| formula | symmetry | functional | E − E(I-4m2 ordering) [meV atom⁻¹] |
|---|---|---|---|
| GeSc2Te4 | Fmmm | DFT (PBEsol) | 26.89 |